tetragonal niobium titanium molybdenum carbide Nb2TiMoC4 [No. 119] was studied in HISS, where its calculated band gap equals 0.0 eV.
Within GW (G₀W₀@r2SCAN), lead on the tin site in monoclinic calcium tin telluride Ca2SnTe3 [No. 12] (site fraction 1/5) is found to have a calculated widest gap near the Fermi level of 1.745 eV and a calculated gap between filled and empty levels of 1.745 eV.
The (110) face of monoclinic Pd-Au-Ag compound Pd2Au2Ag3 [No. 12] (t_film = 7.3 Å) was studied in r2SCAN+SOC, where its density of states within about 0.2 eV of the Fermi level equals 0.342 states/eV per atom.
monoclinic ScOF was studied in HSE06, where its calculated band gap equals 6.4 eV.
A sheet of WMo2S5Te [Cm] (1 layer) was studied in vdW-DF-cx (remark: doubtful), where its electron affinity equals 3.7 eV.
A (010) film of TiCoAl4 (about 10 Å thick (on the ordered crystal's own axes)) was studied in LDA, where its density of states within about 0.2 eV of the Fermi level equals 0.680 states/eV per atom.
YbZn11 [I41/amd] was studied in HSE06, where its density of states within about 0.4 eV of the Fermi level equals 0.163 states/eV per atom.
Within PBEsol, rhombohedral calcium lanthanum silver germanide Ca2LaAg2Ge2 [No. 166] is found to have an energy of formation of -0.5 eV per atom.
Within r2SCAN, silicon on the tin site in monoclinic Mg2Sn2GeO8 [No. 12] (site fraction 1/4) is found to have a lattice constant a of 11.64 Å, a lattice constant b of 3.071 Å, a lattice constant c of 9.681 Å, a mean distance from the doped site to its 6 nearest neighbours of 2.012 Å and a change in volume per atom of -3.279 %.
Neutral antisite molybdenum on the cobalt sublattice (site 1 of 3) in monoclinic Ta-Mo-Co compound TaMoCo4 [No. 12] (relative to the pure elements, supercell of 36 atoms) was studied in r2SCAN, where its defect formation energy equals 0.5 eV.
Within HSE06, the (010) surface of Cs2PdSb2 [Cmcm] (15.1 Å film) (remark: doubtful: the k-points may have missed a band edge, or a crossing of bands) is found to have an electron affinity of 1.2 eV.
Within vdW-DF2, cubic Au-Cu-Sn compound AuCu4Sn [No. 216] is found to have a density of states within about 0.4 eV of the Fermi level of 0.399 states/eV per atom.
A sheet of La2GeI2 [P-3m1] (2 layers) was studied in HISS, where its calculated smallest direct gap equals 0.913 eV and its hole mass (harmonic mean over directions) equals 0.610 m_e.
Within HSE06, a (110) film of Au3Sn2Sb (about 13 Å thick (on the ordered crystal's own axes)) is found to have a calculated band gap of 0.0 eV.
The (10-11) surface of Ta12Cr [R-3m] (9.2 Å film) was studied in HSE06 (remark: doubtful: it includes the strain energy of another functional's geometry), where its surface energy equals 2.6 J/m².
Within HSE06, Cu substituting for Cr in WMo3CrC5 [Amm2] (1 in 5) is found to have a density of states within about 0.4 eV of the Fermi level of 0.188 states/eV per atom.
Within LDA, tetragonal tungsten ruthenium silicide WRu2Si [No. 123] (remark: doubtful: it includes the strain energy of another functional's geometry) is found to have an energy of formation of -0.4 eV per atom.
A neutral Sn interstitial in SnSi2Ge3 [Cc] (36-atom cell, from the pure elements) was studied in PET-OMAD-S (machine-learned potential), where its defect formation energy equals 3.2 eV.
Within PBEsol, iridium on the indium site (site 2 of 2) in gamma-InSe [No. 160] (site fraction 1/14) (remark: doubtful: it includes the strain energy of another functional's geometry) is found to have a substitution energy of 3.2 eV.
A neutral Zn-on-Te antisite in CdZn3Se3Te [R3m] (32-atom cell, from the pure elements) was studied in HSE06 (remark: doubtful: it includes the strain energy of another functional's geometry), where its defect formation energy equals 4.0 eV.
WPt6Cu [P4/mmm] was studied in HSE06, where its density of states within about 0.4 eV of the Fermi level equals 0.442 states/eV per atom.
Within LDA, a neutral hydrogen interstitial in monoclinic ordered Sn0.0625Ge0.375Si0.5625 [No. 6] (relative to the pure elements, supercell of 32 atoms) (remark: doubtful: it includes the strain energy of another functional's geometry) is found to have a defect formation energy of 1.1 eV.
Within sX-LDA, an atomically thin sheet of orthorhombic InSb3S6 [No. 36] (1-layer slab) is found to have a calculated smallest direct gap of 1.822 eV.
A neutral hydrogen interstitial in monoclinic cobalt platinum nickel silicide CoPt4Ni3Si4 [No. 6] (relative to the pure elements, supercell of 24 atoms) was studied in optB88-vdW (remark: doubtful: it includes the strain energy of another functional's geometry), where its defect formation energy equals 1.1 eV.